Calculated properties

Formula, Space group, System, Theory, ρ₀λ product along a (constant mean free path approximation) [×10⁻¹⁶ Ω m²], c-axis ρ₀λ figure of merit in the constant-mean-free-path approximation [×10⁻¹⁶ Ω m²], "ρ·λ (constant-MFP model, with ρ taken as 3/Tr σ) [×10⁻¹⁶ Ω m²]"
CaNi2Si, P63/mmc, r2SCAN structure, LAK, 7.55, 34.5, 10.2